amorphous gallium zinc oxide (1:5 Ga:Zn) with one O replaced by F, at an O site originally bonded to Zn at 1.93 Å, Zn at 1.95 Å, Zn at 1.95 Å, Zn at 2.02 Å, Fermi level at the conduction band minimum, against ½F2 and ½O2 by DD-PBE0 (remark: a learned potential made the glass; not checked against measurements; one site in one model) → E^f (q = +1) 0.41 eV
F interstitial in amorphous In-Ga-Zn-O (In:Ga:Zn = 1:3:6), at a site where it rests at charge -1 as a fluoride ion, with F bonded to Zn at 2.07 Å, Ga at 2.17 Å, In at 2.26 Å, Zn at 2.27 Å, Fermi level at the conduction band minimum, against ½F2 by HSE06 (relaxed in HSE06) (remark: a learned potential made the glass; not checked against measurements; one site in one model) → E^f (q = -1) -3.24 eV
H interstitial in amorphous In-Ga-Zn-O (In:Ga:Zn = 4:2:3), mean over sites, Fermi level at the conduction band minimum, against ½H2 by HSE06 hybrid DFT (remark: a learned potential made the glass; not checked against measurements) → E^f (q = +1) -0.82 eV, ΔEf for q = -1, considering only hydridic H for q = -1 1.22 eV
CH3CH2C_ads on iridium (211) by r2SCAN+rVV10//rev-vdW-DF2 (remark: the same calculation in rev-vdW-DF2 missed its lab check) → formation energy ΔEf with respect to gaseous CH4 and H2 1.37 eV
interstitial O in amorphous Ga-Zn oxide (Ga:Zn = 1:2), at a site where it rests at charge 0 as a peroxide ion, with O bonded to Zn at 1.97 Å, Zn at 2.04 Å, Zn at 2.20 Å, and O bonded to Zn at 2.01 Å, Ga at 2.20 Å, Zn at 2.50 Å, Fermi level at the conduction band minimum, against ½O2 by r2SCAN meta-GGA (remark: a learned potential made the glass; not checked against measurements, and a related check on crystals missed; one site in one model; includes a lasting rearrangement of the glass) → E^f (q = -2) -1.20 eV
atomic N coadsorbed with 10.7 preadsorbed O atoms per nm² on Mo(110), 1.12 nm² cell by r2SCAN+rVV10//rev-vdW-DF2 (remark: the same calculation in rev-vdW-DF2 missed its lab check on clean surfaces; the layer rearranges into a higher form than its reference, and a lower one may exist; the layer has a lower arrangement that the search missed) → formation energy ΔEf with respect to gaseous NH3 and H2 -0.74 eV, shift in adsorption energy vs. the clean surface (positive if weaker) 0.22 eV
single F-for-O substitution in a low-density model of amorphous InGaZnO4 at 5.24 g/cm³, at an O site originally bonded to Ga at 1.82 Å, Zn at 1.90 Å, In at 2.11 Å, Fermi level at the conduction band minimum, against ½F2 and ½O2 by r2SCAN meta-GGA (remark: a learned potential made the glass; not checked against measurements; one site in one model) → E^f (q = +1) -0.87 eV
fluorine-on-oxygen substitutional defect in amorphous indium-gallium-zinc oxide (In:Ga:Zn molar ratio of 2:2:1), at an O site originally bonded to Ga at 1.83 Å, Zn at 1.99 Å, In at 2.18 Å, Fermi level at the conduction band minimum, against ½F2 and ½O2 by r2SCAN meta-GGA (remark: a learned potential made the glass; not checked against measurements; one site in one model) → E^f (q = +1) -1.59 eV
Ta((CH3)3CN)(HN(CH3)2)(N(CH3)2)(NH2) adsorbed on N-terminated ε-TaN(10-11) by optB88-vdW//rev-vdW-DF2 (remark: the same calculation in rev-vdW-DF2 missed its lab check) → E_form using solid Ta and CH4, NH3 and H2 gases as references 0.56 eV
F interstitial in amorphous In-Ga-Zn-O (In:Ga:Zn = 1:4:1), at a site where it rests at charge -1 as a fluoride ion, with F bonded to Ga at 1.90 Å, Zn at 2.01 Å, Fermi level at the conduction band minimum, against ½F2 by r2SCAN meta-GGA (remark: a learned potential made the glass; not checked against measurements; one site in one model) → E^f (q = -1) -3.23 eV
CH2C(CH2)NH2 adsorbed on Si-terminated CoSi2(111) by optB88-vdW//rev-vdW-DF2 (remark: the same calculation in rev-vdW-DF2 missed its lab check) → formation energy E_f with respect to gaseous CH4, NH3 and H2 2.30 eV
O-precovered Rh(111) (7.9 O per nm²) with adsorbed HCO, 1.01 nm² cell by optB88-vdW//rev-vdW-DF2 (remark: the same calculation in rev-vdW-DF2 missed its lab check on clean surfaces; the layer rearranges into a higher form than its reference, and a lower one may exist; the search may have missed a lower arrangement of the layer) → formation energy E_f with respect to gaseous CH4, H2O and H2 2.09 eV